| Compound | Symmetry | Case | Method | Remark | Result |
|---|---|---|---|---|---|
| Si(111), with one H on each top Si atom | - | etch step (*Si)GeH2Cl + H2O(g) → *SiH + GeH2Cl(OH)(g) (H2O breaking the last Ge-Si back bond), 1.15 nm² cell | transition-state theory on rev-vdW-DF2//r²SCAN+rVV10 | r2SCAN+rVV10 missed its lab check on barriers; a lower path may exist | log10 of the rate of crossing the barrier in s⁻¹ (from the gas at 1 Torr, per free site, 25 °C) -23.1; log10 of the rate of crossing the barrier in s⁻¹ (from the gas at 1 Torr, per free site, 250 °C) -12.3; log10 of the rate of crossing the barrier in s⁻¹ (from the gas at 1 Torr, per free site, 600 °C) -6.4; log10 of the rate constant of crossing the barrier in s⁻¹ (from the adsorbed state, 25 °C) -17.8; log10 of the rate constant of crossing the barrier in s⁻¹ (from the adsorbed state, 250 °C) -5.8 |
| AlGa₃P₄ | P4̄3m | Ta interstitial defect (Taᵢ), atomically ordered alloy | DFT-HSE06 | a lower state may be missing; this method missed its lab check on levels | emission width at 300 K (electron capture at charge +2) 0.22 eV |
| C_O near the a-SiO₂/a-InGaZnO₄ interface | - | 1.7 Å into the a-InGaZnO₄ from interface 1 | DFT-HSE06 | one site in one model; a metastable level; includes a wider rearrangement of the stack; an unsure charge correction; this method missed its lab check | transition level above valence band of amorphous InGaZnO4 (+5/+4) 1.15 eV |
| wurtzite gallium mononitride | P6₃mc | pair made of Sc at the Ga position and interstitial N (Sc_Ga–Nᵢ), charge +2, spin 1/2, about Cs symmetry, nucleus: N with 3 Ga at 1.92 to 1.96 Å and 1 Sc at 2.03 Å, 2.8 Å from the atom with the most spin, mean of 2 alike | DFT-HSE06 | - | principal ¹⁴N hyperfine value (smallest in size) 1.50 MHz; principal ¹⁴N hyperfine value (middle in size) 1.53 MHz; principal ¹⁴N hyperfine value (largest in size) 4.64 MHz; core-polarization part of the isotropic ¹⁴N hyperfine coupling -0.87 MHz |
| amorphous SiO2 with 4.1 OH per nm² | - | etch step (*O)2SiF2 + Cl2(g) → (*O)SiClF2 + *OCl (Cl2 breaking the Si-O back bond; once the site has reacted with 1 HF), at the Si that starts bonded to F at 1.57, F at 1.58, O at 1.60 and O at 1.61 Å, whose 1.60 Å bond breaks, 1.45 nm² cell | r²SCAN+rVV10 | one patch of a glass that a learned potential made; one site of one small amorphous model; the surface is metastable, as it has a lower form; charges from the smooth valence density | total Bader charge of the atoms that came from the gas (with the products adsorbed) -0.53 e |
| amorphous oxide of In and Zn in the atomic ratio 1:3 | - | O atom (neighbours Zn at 1.90 Å (which has 4 O), Zn at 1.95 Å (4 O), Zn at 2.01 Å (4 O), In at 2.16 Å (5 O)), sample 7, generated by quenching, no defect introduced, smeared by 1 eV, energy axis anchored to the peak position measured for ZnO | LAK with a full core hole on r²SCAN geometries | not checked against measurements; a learned potential made the glass | peak cross-section of the O K-edge absorption (1st of 2 peaks) 1.03 Mb; peak cross-section of the O K-edge absorption (2nd of 2 peaks) 0.48 Mb |
| lanthanum-doped Hf₀.₅Zr₀.₅O₂ in the polar Pca2_1 phase, La on 12.5% of cation sites with compensating V_O on 3.12% of O sites | - | in-plane lattice fixed to the polar phase's (001) plane at -2% biaxial strain, most stable orientation of this phase, one Hf₁₄Zr₁₄La₄O₆₂ special quasirandom structure | DFT-r2SCAN | not checked against measurements | shortest edge of the pseudocubic cell 5.023 Å; middle edge of the pseudocubic cell 5.202 Å; longest edge of the pseudocubic cell 5.338 Å |
| the reaction Ir(cod)(Cp)* → Ir(cyclo[CCHCHCHCH])(cod)* + H* on Ir(100) | - | cod: 1,5-cyclooctadiene | harmonic transition-state theory on r²SCAN+rVV10//rev-vdW-DF2 | the same calculation in rev-vdW-DF2 missed its lab check on barriers | log10 of the forward rate constant in s⁻¹ (200 °C) 8.6; log10 of the forward rate constant in s⁻¹ (300 °C) 9.3; log10 of the forward rate constant in s⁻¹ (400 °C) 9.7; log10 of the reaction probability per collision from the gas (300 °C) 0.0 |
| a free-standing (011) film of 8 cation layers cut from non-polar orthorhombic (Pbcn) Hf0.5Zr0.5O2 | - | indexed on a 4.9 × 5.7 × 5.2 Å cell, Hf and Zr in alternate planes, with 3 H2O taken up on each face per 38 Å² cell | r²SCAN+rVV10 | not checked against measurements; sensitive to the arrangement of H | mean bond length of O bound to 2 cations (at the face with the higher vacuum level) 1.99 Å; mean Bader charge of O bound to 2 cations (at the face with the higher vacuum level) -1.28 e; mean bond length of O bound to 3 cations (at the face with the higher vacuum level) 2.11 Å; mean Bader charge of O bound to 3 cations (at the face with the higher vacuum level) -1.33 e; mean bond length of OH bound to 1 cation (at the face with the higher vacuum level) 2.08 Å; mean Bader charge of OH bound to 1 cation (at the face with the higher vacuum level) -0.69 e |
| amorphous oxide of In and Zn in the atomic ratio 1:5 | - | O atom (of a hydroxyl; neighbours Zn at 2.02 Å (which has 4 O), In at 2.21 Å (6 O), In at 2.42 Å (5 O); H at 0.986 Å; 0.99 Å from the defect) at interstitial H (charge -1; as a hydroxyl; nearest metals Zn at 2.5 Å, Zn at 2.5 Å, Zn at 2.6 Å, Zn at 2.7 Å and In at 2.9 Å) | HSE06 on r²SCAN geometries | such values missed their lab check; a learned potential made the glass; it may ionize in a larger cell; metals trap two of the electrons, and in HSE06 such forms are almost never as stable as charge +1; includes a lasting rearrangement of the glass | quadrupole coupling C_Q of ¹⁷O -5.16 MHz; field-gradient asymmetry η 0.53 |
| TiN (titanium(III) nitride) | Fm3̄m | isolated [110] nanowire with a diameter of 1.84 nm, made, 84-atom Ti₄₂N₄₂ repeat unit | RPBE on rescaled r²SCAN geometries | not checked against measurements | excess energy over the bulk crystal (0 K) 0.288 eV/atom; excess energy per nominal surface area (0 K) 2.19 J/m² |
| amorphous Ga-Zn oxide (Ga:Zn = 2:1) | - | Ga atom (bonded to 4 O; 3.96 Å from the defect) at an O vacancy with two H 3.4 and 5.8 Å away (charge +2; as one H on metal and a hydroxyl; the missing O was bonded to 2 Ga and 1 Zn; the metals nearest to the vacant site are Ga at 1.7 Å, Ga at 2.0 Å, Zn at 2.2 Å, Ga at 3.3 Å and Zn at 3.4 Å) | DFT-r2SCAN | not checked against measurements; a learned potential made the glass; includes a lasting rearrangement of the glass; without the cell's charged background, about 0.2 eV higher per unit of positive charge; with the core hole its sign may differ | initial-state Ga 1s binding-energy shift (relative to its element's mean in the defect-free film) 0.04 eV; initial-state Ga 1s binding-energy shift (relative to the same atom without the defect) 0.30 eV |
| zinc-blende ZnS | F-43m | Pb on Zn's site, in its lowest form at each charge | DFT-r2SCAN | not checked against measurements | transition level above valence band (+1/0) 0.68 eV; pressure coefficient of the transition level's height above the valence band (+1/0) 8 meV/GPa; pressure coefficient of the transition level's depth below the conduction band (+1/0) 51 meV/GPa |
| Ga_As substitutional defect near the Al₂O₃/In₀.₅Ga₀.₅As(001) interface (cation-terminated In₀.₅Ga₀.₅As face) | - | within the In₀.₅Ga₀.₅As layer, 0.7 Å from its lower (001) face (cation-terminated) adjoining Al₂O₃ at interface 2, first shell 2 Ga + 2 In | DFT-r2SCAN | one site in one model; one charge is only metastable; includes a wider rearrangement of the stack; the defect moves or rebonds away from this site; not converged with the cell's size; the same calculation in HSE06 missed its lab check | transition level above valence band of In0.5Ga0.5As (+2/+1) 0.36 eV; transition level above valence band of In0.5Ga0.5As (+2/0) 0.24 eV |
| lone Ti adatom on biaxially stretched single-layer WS₂ (1.5% tensile strain) | - | - | DFT-PBEsol | the same calculation in r2SCAN+rVV10 missed its lab check on metal adatoms | adsorption energy from the free atom (negative if bound) -2.576 eV |
| pristine Nb(110) | - | ordered monolayer of the carboxylic acid C11H5F17O2 (R-COOH → RCOO* + ½ H2, R = 1H,1H,2H,2H-perfluorodecyl) | r²SCAN+rVV10 on rev-vdW-DF2 geometries | this kind of calculation missed its lab check; at one density or more, a carboxylate has bent over, and binds through its carbon too | packing density with the lowest energy per molecule (out of 2.61, 3.26 and 3.72) 3.26 molecules/nm² |
| carbon on the oxygen site with added hydrogen near the interface of a-HfO₂ on a-InGaZnO₄ | - | 1.0 Å into the a-InGaZnO₄ from interface 2 | DFT-HSE06 | one site in one model; the passivant doesn't stay bonded at the defect | net spin moment (charge state +6) 1 μB; largest Hirshfeld spin of one atom, on C (charge state +6) 0.50 μB |
| zinc-blende GaAs | F-43m | interstitial Rh, net spin 1 μB at charge 0 and 0 μB at charge -1 | DFT-HSE06 | such values missed their lab check | relaxation energy (charge 0, from the geometry of charge -1) 0.37 eV; relaxation energy (charge -1, from the geometry of charge 0) 0.48 eV |
| Ge(111), with one Cl on each top Ge atom, after adsorbing 1.6 O per nm² | - | removal of one surface atom as GeCl(g), 1.25 nm² cell | HSE06//r²SCAN+rVV10 | not checked against measurements; a rebuilt layer, which a real surface needn't reach; an upper bound | removal energy (at the easiest site found, with any ligands taken from the surface) 3.47 eV |
| fivefold-coordinated site on GaF₃(011̄2) | - | ligand transfer F* + Ga(CH3)3 → CH3* + GaF(CH3)2, which hands CH3 to a top Ga atom (originally bonded to 5 F), cell area 2.01 nm² | r²SCAN+rVV10 | this method missed its lab check on barriers; a more strongly bound state lies off this path; no saddle was found | overall barrier (largest rise from any state to a later one, desorption included) 2.30 eV |
| rutile germanium(IV) oxide | P4₂/mnm | Mo at the Ge position (MoGe), total magnetic moment 0 μB for q = +2 and 1 μB for q = +1 | DFT-r2SCAN | - | mass-weighted displacement ΔQ between the charge states (+2/+1) 1.95 amu^½ Å; largest displacement of an atom between the charge states (+2/+1) 0.12 Å |
| C | Fd-3m | I on C's site, charge +2, 1 unpaired electron, no free-carrier scattering | r²SCAN + T-matrix and Boltzmann transport | this method missed its lab check on dopants that give free carriers; leaves out scattering by the defect's spin or reorientation | threshold defect concentration (lowering the lattice thermal conductivity at 300 K by 10%) 7.2e+17 cm⁻³; threshold defect concentration (lowering the lattice thermal conductivity at 300 K by 50%) 1e+19 cm⁻³ |
| zinc-blende cadmium(II) telluride | - | pair made of Cl at the Te position and P at the Te position (ClTe–PTe), charge 0, atom: Cd with 1 P at 2.47 Å and 2 Te at 2.83 Å, 2.5 Å from the defect | r²SCAN ΔSCF | such values missed their lab check, which had only other elements | core-level Cd 3d binding-energy shift (relative to the perfect crystal) 0.05 eV; initial-state part of the Cd 3d shift (relative to the perfect crystal) 0.00 eV; final-state (screening) part of the Cd 3d shift (relative to the perfect crystal) 0.05 eV |
| a single Mg adatom at a B step (with a triangular microfacet) of Ru(0001) | - | - | transition-state theory on RPBE with PBEsol's prefactor | the same calculation in r2SCAN+rVV10 missed its lab check on barriers; only a scale, as the barrier is under 3 kT | rate per path of hopping on the terrace (25 °C) 1.9e+11 s⁻¹; rate per path of hopping on the terrace (100 °C) 3.2e+11 s⁻¹; rate per path of hopping on the terrace (250 °C) 5.6e+11 s⁻¹; rate per path of hopping on the terrace (400 °C) 7.6e+11 s⁻¹ |
| polar orthorhombic (Pca21) HfO₂ with Al on 12.5% of the cation sites and W on 6.25% of the cation sites | - | fully relaxed, one Hf₂₆Al₄W₂O₆₄ SQS, lowest unconstrained polarization switching pathway found for 32 f.u. | r²SCAN+rVV10 | not checked against measurements; the path passes a structure below both polar states; its saddle is one of uniform reversal | switching barrier 4.0 meV per formula unit |
| isolated Ir adatom on Ni(100) | - | - | RPBE | the same calculation in r2SCAN+rVV10 missed its lab check on barriers | hopping diffusion barrier in the easiest direction 1.115 eV; barrier for exchange with a surface atom 0.942 eV |
| amorphous oxide of Ga and Zn in the atomic ratio 1:1 | - | O atom (neighbours Zn at 1.90 Å (which has 5 O), Zn at 1.94 Å (4 O), Zn at 1.95 Å (4 O)), sample 5, generated by quenching, no defect introduced, smeared by 1 eV, energy axis anchored to the peak position measured for ZnO | r²SCAN with half a core hole | such values missed their lab check; a learned potential made the glass | onset of the O K-edge absorption (where the cross-section reaches 0.25 Mb) 531.51 eV; centroid of the O K-edge absorption (over 528 to 548 eV) 538.59 eV; peak energy of the O K-edge absorption (1st of 3 peaks) 535.0 eV; peak energy of the O K-edge absorption (2nd of 3 peaks) 540.0 eV; peak energy of the O K-edge absorption (3rd of 3 peaks) 546.4 eV |
| In–N bond breaking in InCl₂(H₂O)-NHIn(OH)₂(H₂O) (InN model cluster) by H₂O₂(aq) with its O–O bond retained | - | 3 added explicit waters, c(etchant) = 1 mol/L, via initial addition of the new group to the metal | r²SCAN-D4/SMD//B3LYP-D4 | this method missed its lab check; includes the metal's uptake of water; the metal may hold too few waters; forms with a further bridge, which can be much lower, were left out | Gibbs energy of the reactant complex relative to the separated reactants (25 °C) -39.2 kJ/mol; Gibbs energy of the first transition state relative to the separated reactants (In-O forms and H transfer, 25 °C) -26.2 kJ/mol; Gibbs energy of the intermediate relative to the separated reactants (with the bond whole and a new group other than water on the metal, 25 °C) -40.3 kJ/mol; Gibbs energy of the second transition state relative to the separated reactants (In-N breaks and 2 H transfers, 25 °C) 16.9 kJ/mol; Gibbs energy of the product complex relative to the separated reactants (25 °C) -67.5 kJ/mol |
| β-Ga2O3 | C2/m | Li on Ga's site next to Li on Ga's site, charge -1, spin 1/2, on the Ga site with 4 O at a mean 1.84 Å and the Ga site with 4 O at a mean 1.84 Å, about C2 symmetry, nucleus: Ga with 6 O at 1.92 to 2.11 Å, 4.46 Å from the atom with the most spin, mean of 2 alike | r²SCAN on HSE06 geometries | - | quadrupole coupling eQVzz/h of ⁶⁹Ga 13.0 MHz; net spin on the atom (in its Voronoi cell) 0.000 electrons |
| amorphous In-Ga-Zn oxide (In:Ga:Zn = 1:2:1) | - | O atom (bonded to 3 Ga; 2.77 Å from the defect) at an O vacancy (charge 0; the missing O was bonded to 2 Ga and 1 Zn; nearest metals Ga at 1.6 Å, Ga at 1.9 Å, Zn at 2.6 Å, Ga at 3.0 Å and Ga at 3.1 Å) | DFT-r2SCAN | such values missed their lab check; a learned potential made the glass | quadrupole coupling C_Q of ¹⁷O 6.16 MHz; field-gradient asymmetry η 0.21 |
| elementary step AlH₂F* + * → AlH₂* + F* on Ni₂Al₃(101̄1) with Al termination | - | - | r²SCAN+rVV10//rev-vdW-DF2 | this method puts whole depositions too far uphill | reaction energy (each species adsorbed separately) 0.05 eV |
| near-interface oxygen vacancy in a-HfO₂/a-SiO₂ | - | 5.5 Å into the a-SiO₂ from interface 1 | TASK | one site in one model; the same calculation in HSE06 missed its lab check | transition level above valence band of amorphous HfO2 (+2/0) 0.97 eV |